Simulation summary

When ZnSeO3 (Pnma) is calculated with GW (G₀W₀@r²SCAN), the calculated band gap E$_{g}$ is 5.89 eV. We ran HSE on W$_{2}$RuSe$_{4}$ (P-1) and found that its calculated band gap E$_{g}$ is 1.05 eV. We ran HSE on RhAgK$_{2}$F$_{6}$ (Fm-3m) and found that its calculated band gap E$_{g}$ is 3.75 eV. We ran HSE on Ba2InSbS5 (Cmc21) and found that its calculated band gap E$_{g}$ is 1.93 eV. When UPaRb$_{2}$Te$_{4}$ (P2/m) is calculated with HSE, the calculated band gap E$_{g}$ is 0.00 eV. We ran HSE on Cs5GeAs3 (Pnma) and found that its calculated band gap E$_{g}$ is 1.35 eV. We ran r²SCAN on Au$_{8}$Cu$_{2}$Pt (C2/m) and found that its calculated band gap E$_{g}$ is 0.00 eV. We ran HSE on Li5Pt2H9 (I4/mcm) and found that its calculated band gap E$_{g}$ is 0.74 eV.